Ca₂VAsO₇ (Cm), +0.5% uniaxial strain along [100] / PBEsol / static k value: 9
Sc6RuP2 (P-62m) / PET-OMat-S (machine-learned potential) / elastic stiffness c44: 57.85 GPa / ν_H: 0.331 / longitudinal wave velocity of the polycrystalline aggregate: 5.633 km/s / transverse sound velocity v_t of the polycrystalline aggregate: 2.830 km/s / Debye characteristic temperature from elastic data: 352.4 K
tungsten hafnium telluride WHf₃Te₈ (P6̄m2) / rVV10 / density of states within about 0.4 eV of the Fermi energy: 0.378 states/eV per atom / G_H: 16.63 GPa / E_VRH: 43.02 GPa / elastic stiffness c11: 87.73 GPa / elastic stiffness c12: 31.48 GPa / elastic stiffness c13: 12.89 GPa
Au4SnSb (P4mm) / WC / density of states within about 0.4 eV of the Fermi energy: 0.319 states/eV per atom
Tl₃AsSe₃ (R3m), at 0.5 GPa / HSE06 / calculated direct band gap: 1.257 eV [lab value: Tl3AsSe3 (R3m) at ambient pressure: band gap 1.3 eV]
Hf-W compound Hf₅W (P4/mmm) / r2SCAN / E_form: 0.1 eV per atom
Hf-Ti-Mo compound HfTi₂Mo (Immm) / PBEsol / density of states within about 0.2 eV of the Fermi energy: 1.169 states/eV per atom / average Fermi velocity: 3.025 10⁵ m/s / G_H: 58.06 GPa / E_VRH: 152.2 GPa / ν_H: 0.311 / longitudinal wave velocity of the polycrystalline aggregate: 4.888 km/s
Ti-W-Pd compound Ti₃WPd₂ (Cmmm), at 4.5 GPa / PBEsol / calculated band-gap energy: 0.0 eV